GGA-PBE gives cubic Ba2TiSnO6 [Fm-3m, no. 225] (+1.6% biaxial strain parallel to (001)) a V/N of 14 Å³/atom.
HSE06@PBE predicts that Ge2As2Te5 [P-3m1] (+0.75% uniaxial strain along [11-20]) (remark: doubtful: the k-points may have missed a band edge, or a crossing of bands) has a theoretical VBM–CBM gap of 0.5 eV.